Task: estimate the rev-vdW-DF2 result for monoclinic MoOF4 [P21/c] (remark: not checked against measurements; has imaginary modes).
Answer: ΔfH at 298 K (harmonic) from Mo(s), O2(g) at 1 bar and F2(g) at 1 bar -2.498 eV/atom

Task: estimate the PBEsol result for tetragonal Ta2Se8I [I422] (after r2SCAN structural relaxation) (remark: without dispersion, so weakly bound layers or chains may lie too far apart).
Answer: a-axis ρ₀λ figure of merit in the constant-mean-free-path approximation 2610 ×10⁻¹⁶ Ω m², ρ₀λ product along c (constant mean free path approximation) 44.5 ×10⁻¹⁶ Ω m² and resistivity times electron mean free path (same λ for all states, from the directional mean of the conductivity) 129 ×10⁻¹⁶ Ω m²